According to r2SCAN, ordered Ge<sub>0.5</sub>Si<sub>0.5</sub> (P2<sub>1</sub>) has a net magnetic moment of 0.0 μB per atom.

At the r2SCAN level, a neutral vacancy on the N sublattice (VN) in AlB<sub>12</sub>C<sub>6</sub>N<sub>10</sub> (Amm2) (N-rich conditions) shows a formation energy of 7.6 eV.

At the r²SCAN+U level, NiAs<sub>2</sub>O<sub>4</sub> (P4<sub>2</sub>/mbc) shows a net magnetic moment of 0.0 μB per atom.

At the r2SCAN level, BaPtSe<sub>3</sub> (Pnma) shows a volume of 26 Å³ per atom.

According to RPBE, a (10-10)-oriented hexagonal Ni<sub>3</sub>Sn surface (slab: large) has an adsorption energy of H by RPBE of -0.42 eV, an adsorption energy of Cl by RPBE of -0.57 eV and an adsorption energy of H less that of Cl by RPBE of 0.15 eV.

According to r²SCAN+U, CuMn<sub>2</sub>GaO<sub>6</sub> (C2/c) has a bulk modulus of 97 GPa.

At the r2SCAN level, a (310)-oriented NiCu<sub>2</sub>Be<sub>2</sub> surface (P4/mbm) (NM calculation) shows a surface energy of 1.9 J/m².

At the PBEsol level, Cs3BiS4 (Pnma) shows a calculated band gap of 1.4 eV.